We ran r²SCAN on CuGa3P2Se2 in P-4m2 and found that its copper phonon band centre is 124 1/cm, its gallium phonon band centre is 177 1/cm, its phosphorus phonon band centre is 318 1/cm and its selenium phonon band centre is 166 1/cm.
We ran r2SCAN+rVV10 on PtSeS in C2/m and found that its platinum phonon band centre is 151 1/cm, its selenium phonon band centre is 177 1/cm and its sulfur phonon band centre is 297 1/cm.